Simulation summary

r2SCAN on HSE06 geometries run on α-quartz SiO2 (P3221), sulfur-tin pair (S_O–Sn_Si), charge -1, spin 1/2, about C1 symmetry, nucleus: Sn with 3 O at 1.98 to 2.01 Å and 1 S at 2.49 Å, part of the defect and with the most spin (remark: the isotropic part lacks core polarization) finished: isotropic ¹¹⁹Sn hyperfine coupling constant A_iso = -13723 MHz, anisotropic part (A∥ − a)/2 of the ¹¹⁹Sn hyperfine interaction = -176 MHz
HSE06 run on rutile SnO2, gold incorporated on the tin sublattice, charge 0, spin 1/2, about C2h symmetry, nucleus: Sn with 6 O at 2.05 to 2.07 Å, 5.73 Å from the atom with the most spin, mean of 4 alike (remark: the isotropic part lacks core polarization) finished: isotropic ¹¹⁹Sn hyperfine coupling constant A_iso = 6.85 MHz, anisotropic part (A∥ − a)/2 of the ¹¹⁹Sn hyperfine interaction = 0.21 MHz
r2SCAN on HSE06 geometries run on hafnon (HfSiO4), tin incorporated on the hafnium sublattice, charge +1, spin 1/2, about C1 symmetry, nucleus: Sn with 7 O at 2.04 to 2.22 Å, part of the defect, 2.81 Å from the atom with the most spin (remark: the isotropic part lacks core polarization) finished: isotropic ¹¹⁹Sn hyperfine coupling constant A_iso = 34.9 MHz, anisotropic part (A∥ − a)/2 of the ¹¹⁹Sn hyperfine interaction = 2.32 MHz